Calculated properties

amorphous SiO2 with 4.1 OH per nm², etch step (*O)Si(OH)3 + H2O(g) → *OH + Si(OH)4(g) (H2O breaking the last Si-O back bond; once the site has reacted with 2 H2O), at the Si that starts bonded to O at 1.62, O at 1.63, O at 1.63 and O at 1.63 Å, whose 1.63 Å bond breaks, 1.45 nm² cell
functional: r2SCAN+rVV10
remark: one patch of a glass that a learned potential made; one site of one small amorphous model; the surface is metastable, as it has a lower form
length of the new O-H bond in the product: 0.97 Å